DFT results

Q: What does RPBE on rescaled rev-vdW-DF2 geometries give for Zn substituting for one Co atom at a depth of 4.1 Å in Al/Co-terminated CoAl(110) (remark: the same calculation in rev-vdW-DF2 missed its lab check on pure metals)?
A: The substitution energy (Zn taken from solid Zn, Co returned to ferromagnetic solid Co) is 1.65 eV.

Q: What does ωB97M-V//r²SCAN+rVV10 with a CCSD(T) cluster correction give for the etch step (*Si)2(*SiH)SiF + HF(g) + H2O(g) → (*Si)(*SiH)SiF2 + *SiH + H2O(g) (HF breaking the Si-Si back bond, with H2O as the proton's relay) on Si(100) 2×1 with both atoms of every dimer bearing one H (1.18 nm² surface cell) (remark: r2SCAN+rVV10 missed its lab check on barriers; a higher saddle may lie on the way; the saddle covers only a later part of the step; the saddle covers only part of the step)?
A: The reverse barrier (from the adsorbed products) is 1.90 eV.

Task: estimate the RPBE on r²SCAN geometries result for interstitial Si in amorphous TaN (atom relaxed after insertion at the largest voids, unweighted mean over sites) (remark: the same calculation in r2SCAN missed its lab check; a learned potential made the glass; the glass settled further at some sites; a lower path may be missing; single hops understate the barrier to diffusion).
Answer: barrier of the easiest single hop 1.55 eV and solution energy at the easiest hop's saddle (against bulk Si) 2.23 eV

Q: What does spin-polarized r²SCAN+rVV10 on geometries relaxed without spin give for a PbTiO3(001) thin-film capacitor (polar tetragonal P4mm phase) with TiN(001) electrodes at zero bias (short circuit) (16 cation planes thick, ending in TiO2 below and PbO above, rock-salt TiN strained to fit the film, abrupt single-domain model, at the bottom electrode) (remark: the same calculation in r2SCAN+rVV10 missed its lab check; the electrode is strained by up to 8.1%; sensitive to the k-mesh; carriers spilled into the film in r2SCAN+rVV10, so barriers and fields reflect a pinned band edge, not the interface; includes any change in the interface's bonding)?
A: The change in the electron barrier on polarization switching (pointing away from the electrode minus toward it) is 0.23 eV.

Q: What does optB88-vdW on rev-vdW-DF2 geometries give for an ordered monolayer of the sulfonic acid C8H18O3S (R-SO3H → RSO3* + H*, R = octyl, H* on a surface anion) on adsorbate-free monoclinic ZrO2(-111) surface (remark: this kind of calculation missed its lab check)?
A: The packing density with the lowest energy per molecule (out of 2.25 and 4.51) is 2.25 molecules/nm².

Task: estimate the optB86b-vdW result for a bilayer of H-WSTe (S-W-Te from the bottom) on WSe2 midway between AbA BaB and AbA CbC stacking (bottom-up stacking notation, uppercase anions, strained into a commensurate 1×1 cell) (remark: not checked against measurements; sensitive to the choice of valence shells).
Answer: energy relative to AbA BaB stacking 19.83 meV per unit cell and interlayer spacing between the facing atomic planes 3.217 Å

Q: What does RPBE on rescaled rev-vdW-DF2 geometries give for nitrogen outdiffusion at the iridium (111) surface (adsorbate density 10.3 N nm⁻² (6/cell), subsurface-to-surface path of the weakest-bound atom between its lowest-energy sites, initial depth up to 2.15 Å, remaining adsorbates on the surface) (remark: not checked against measurements)?
A: The overall barrier (without zero-point energy) is 1.74 eV.

Q: What does transition-state theory on rev-vdW-DF2//r²SCAN+rVV10 give for H2 adsorbed on a full inhibitor layer of HCOOH (bound by HCOOH + OH* → CHO2* + H2O; 4.1 per nm²) on OH-terminated amorphous SiO2 (4.1 OH nm⁻²) (1.45 nm² supercell) (remark: r2SCAN+rVV10 missed its lab check on layers' densities and losses; one patch of a glass that a learned potential made; the slab has a lower form)?
A: The log10 of the rate constant of molecular desorption in s⁻¹ (150 °C) is 12.8, the log10 of the rate constant of molecular desorption in s⁻¹ (250 °C) is 12.8, the log10 of the rate constant of molecular desorption in s⁻¹ (350 °C) is 12.8 and the log10 of the rate constant of molecular desorption in s⁻¹ (450 °C) is 12.7.

Q: What does rev-vdW-DF2 give for V (single atom) / free-standing pristine 1L 1H-NbS2 (adsorption configuration, supercell of 48 atoms excluding the adatom)?
A: The work function (on the atom's side) is 5.60 eV.

Task: estimate the ωB97X-D3(BJ) result for the gas-phase ligand exchange Ni(CH2CHCH2)2 + AlCl3 → Ni(CH2CHCH2)Cl + Al(CH2CHCH2)Cl2.
Answer: Ni-C distance (reacting bond in the first reactant) 1.97 Å, Ni-C Mayer bond order (reacting bond in the first reactant) 1.75, Hirshfeld charge on the Ni in the first reactant 0.10 e, Al-Cl distance (reacting bond in the second reactant) 2.07 Å, Al-Cl Mayer bond order (reacting bond in the second reactant) 1.27 and Hirshfeld charge on the Al in the second reactant 0.54 e

Q: What does rev-vdW-DF2 give for cyclo[CH(SiI2)CHCHCHCH]* → cyclo[CH(SiI)CHCHCHCH]* + I* on Si-terminated PtSi(011) (b < a < c)?
A: The Si-I distance in the transition state (breaking bond) is 3.03 Å, the magnitude of the transition state's imaginary frequency (rigid slab) is 59 cm-1, the net Bader charge on the adsorbate in the transition state is -0.96 e and the zero-point correction to the forward barrier is -0.03 eV.

Task: estimate the ωB97M-V//ωB97X-D3(BJ) result for the gas-phase dissociation SiEtCl3 → SiEtCl2 + Cl (remark: not checked against measurements).
Answer: bond dissociation energy at 0 K 4.88 eV

Task: estimate the HSE result for a P(Se) center in monoclinic As2Se3 (site 4e (2 × As, mean bond length 2.41 Å)) (remark: not checked against measurements).
Answer: transition level above valence band (+1/-1) 0.98 eV and transition level below conduction band (+1/-1) 1.07 eV

Task: estimate the r²SCAN+rVV10 result for H2S adsorbed on W(110), with half a layer of O in threefold hollows (2×1) (coverage 0.88 per nm², intact) (remark: at best metastable, as a reacted form is lower in r2SCAN+rVV10).
Answer: deformation energy of the surface 0.22 eV, deformation energy of the adsorbate 0.01 eV, interaction energy of the deformed adsorbate and surface -0.99 eV, nonlocal dispersion term of the adsorption energy -0.24 eV, zero-point energy change on adsorption 0.09 eV and highest harmonic wavenumber of the adsorbate 2569 cm-1

Task: estimate the transition-state theory on rev-vdW-DF2//r²SCAN+rVV10 result for MoCl5 adsorbed on a full inhibitor layer of HCOOH (bound by HCOOH + NH2* → CHO2* + NH3; 4.3 per nm²), less one molecule per cell, on a-Si3N4 with 4.3 NH2/nm² and 4.3 NH/nm² (in-plane cell area 1.16 nm², pressure of the gas 10 Pa) (remark: not checked against measurements; one patch of a glass that a learned potential made; the slab has a lower form; with estimated vibrations).
Answer: log10 of the equilibrium fractional coverage by the intact molecule, ignoring reactions (400 °C) -5.1

Q: What does r²SCAN+rVV10 give for the reaction O-H* + SiMe3(NMe2) → O-SiMe3* + HNMe2 (SiMe3(NMe2) = (dimethylamino)trimethylsilane) on amorphous WO3 with an OH density of 4.1 nm⁻², as a model of native W oxide (1.46 nm² supercell) (remark: one patch of a glass that a learned potential made)?
A: The length of the new Si-O bond in the product is 1.70 Å.